DFT results

With r2SCAN, we obtain for Na$_3$Tm$_3$ZrS$_8$ (R$\bar{3}$m, #166) a formation enthalpy of -2.09 eV/atom.

Calculations on Y$_2$ZrPd$_9$ (P4/mmm, #123) with r2SCAN yield a formation enthalpy of -0.88 eV/atom.

Calculations on KYPdCl$_6$ (P312, #149) with r2SCAN+rVV10 yield a formation enthalpy of -1.92 eV/atom.

With r2SCAN, we obtain for La$_2$Pt$_3$AuAs$_4$ (P$\bar{4}$m2, #115) a formation enthalpy of -0.95 eV/atom.

Calculations on LaMg$_3$Pd$_2$ (P6/mmm, #191) with r2SCAN yield a formation enthalpy of -0.58 eV/atom.

Calculations on V$_2$RuC (R$\bar{3}$m, #166) with r2SCAN yield a formation enthalpy of -0.45 eV/atom.

Calculations on K$_2$LiPO$_4$ (C2/m, #12) with r2SCAN yield a formation enthalpy of -2.48 eV/atom.

With r2SCAN+rVV10, we obtain for Rb4PoO (Cmcm) a formation enthalpy of -1.11 eV/atom.

Calculations on Sr2Ga7Si (P-4m2) with r2SCAN yield a formation enthalpy of -0.41 eV/atom.

With r2SCAN, we obtain for Ba$_2$Zn(BO$_3$)$_2$ (C2/m, #12) a formation enthalpy of -2.72 eV/atom.

Calculations on Ti2Mn3Ge (P63/mmc) with r2SCAN yield a formation enthalpy of -0.29 eV/atom.

Calculations on TaCoIr (C2/m, #12) with r2SCAN yield a formation enthalpy of -0.45 eV/atom.

With r2SCAN, we obtain for Ag$_{12}$Zn$_3$In (P4/mmm, #123) a formation enthalpy of -0.02 eV/atom.

With r2SCAN, we obtain for Mg$_3$Pd$_4$Ga (I4/mmm, #139) a formation enthalpy of -0.72 eV/atom.

With r2SCAN+rVV10, we obtain for FrCu$_2$IBr$_2$ (P2$_1$/m, #11) a formation enthalpy of -0.87 eV/atom.

With r2SCAN, we obtain for ScZrRuCu (F-43m) a formation enthalpy of -0.44 eV/atom.

Calculations on MnFe$_7$(PO$_4$)$_8$ (Pm, #6) with r2SCAN+U yield a formation enthalpy of -2.21 eV/atom.

Calculations on AuCr(SO$_4$)$_2$ (C2/m, #12) with r2SCAN+U yield a formation enthalpy of -1.46 eV/atom.

Calculations on CaRh4Ga6 (P-6m2) with r2SCAN yield a formation enthalpy of -0.61 eV/atom.

Calculations on Na$_2$GaAlS$_4$ (I$\bar{4}$, #82) with r2SCAN yield a formation enthalpy of -1.28 eV/atom.

Calculations on KPuV2O8 (C2/m) with r2SCAN+U yield a formation enthalpy of -2.55 eV/atom.

Calculations on BiCu$_3$Cr$_4$O$_{12}$ (Im$\bar{3}$, #204) with r2SCAN+U yield a formation enthalpy of -1.67 eV/atom.

With r2SCAN+rVV10, we obtain for C$_{17}$H$_{14}$N$_2$O (P$\bar{1}$, #2) a formation enthalpy of -0.04 eV/atom.

Calculations on TiNb$_2$Zn$_6$ (P6/mmm, #191) with r2SCAN yield a formation enthalpy of -0.14 eV/atom.